Task: estimate the r2SCAN result for B2 RhAl (Pm-3m) (-3% biaxial strain in the (110) plane) (remark: without LO-TO splitting).
Answer: maximum zone-center phonon frequency (no LO-TO splitting) 354 cm^-1

Q: What does PET-OMat-S (machine-learned potential) give for Au₃Sn₆Bi₂Sb (C2/m, no. 12)?
A: The atomic volume is 27 A^3/atom.

Q: What does PBEsol give for MgTiCuPt (F4̄3m, no. 216)?
A: The electrical resistivity at 300 K is 42 uOhm cm.

Q: What does HISS give for Ta2MoCB2 (Pm)?
A: The electronic density of states near the Fermi level (within about 0.2 eV) is 0.190 states/eV per atom.

Task: estimate the r2SCAN result for 1T-PdSe2 (P-3m1) (at 5 GPa) (remark: doubtful).
Answer: mean Fermi velocity ⟨vF⟩ 5.809 10⁵ m/s

Task: estimate the r2SCAN result for Na3TaS4 (I-42m).
Answer: effective mass of electrons 1.13 m0

Task: estimate the LDA result for Au₅In (R32, no. 155).
Answer: theoretical energy band gap 0.0 eV

Q: What does PBEsol give for TiNiCuAl (P6₃mc, no. 186) (remark: without LO-TO splitting)?
A: The maximum zone-center phonon frequency (no LO-TO splitting) is 374 cm^-1.

Q: What does LDA give for Mg₃AsClI₂ (Pm, no. 6)?
A: The theoretical energy band gap is 1.4 eV.

Task: estimate the r2SCAN result for Sn3SiGe4 (Cm).
Answer: shortest Ge–neighbor distance in the first coordination shell 2.473 Å and d_max from Ge to its first coordination shell 2.658 Å

Q: What does HSE06 give for K₂PtS₂ (Cmc2₁, no. 36) (under an applied pressure of 4 GPa)?
A: The theoretical direct band gap is 2.994 eV.

Q: What does HSE12s give for Lu₃Pd₆AgAu₂ (C2/m, no. 12)?
A: The atomic volume is 17 A^3/atom.

Task: estimate the BEEF-vdW result for K3Tl2InI6 (Cm).
Answer: atomic volume 48 A^3/atom

Task: estimate the HSE06 result for PbGa₂Te₄ (Cccm, no. 66).
Answer: theoretical direct band gap 1.468 eV

Task: estimate the HSE06 result for In₂GaNSb₂ (P3m1, no. 156) (biaxially strained by +3% in the (112̄0) plane, cell otherwise fixed).
Answer: electronic density of states near the Fermi level (within about 0.2 eV) 0.133 states/eV per atom

Q: What does LDA give for GaAlTe₃ (R32, no. 155)?
A: The formation energy is -0.2 eV atom⁻¹.